Simulation summary

crystal & space group & method & mobility of electrons at 900 K by AMSET [cm²/(V s)] & peak power factor with electrons at 900 K by AMSET [μW/(cm K²)] & Seebeck coefficient with 10¹⁹ electrons per cm³ at 900 K by AMSET [μV/K] & peak figure of merit with electrons at 900 K for an assumed lattice & mobility of electrons at 900 K by AMSET along the second-best axis [cm²/(V s)] & rate at which polar phonons scatter electrons in the pure crystal at 900 K [per ps] \\
\hline
Tl2Cu2SnS4 & Ibam & AMSET without the carriers' screening of phonons (r²SCAN's bands fitted to HSE06's, with spin-orbit coupling) & 9 & 2.9 & -328 & 0.22 & 8 & 448.0 \\
calcium lutetium oxide CaLu$_2$O$_4$ & Pnma & AMSET without the carriers' screening of phonons (r²SCAN's bands fitted to HSE06's, with spin-orbit coupling) & 2 & 1.8 & -393 & 0.14 & 2 & 852.3 \\
Li2CdSnS4 & Pmn21 & AMSET without the carriers' screening of phonons (r²SCAN's bands fitted to HSE06's, with spin-orbit coupling) & 19 & 2.9 & -281 & 0.23 & 17 & 254.2 \\
MoTeSe & P$\bar{3}$m1 & AMSET without the carriers' screening of phonons (r²SCAN's bands fitted to HSE06's, with spin-orbit coupling) & 47 & 71.7 & -554 & 2.85 & 50 & 23.3 \\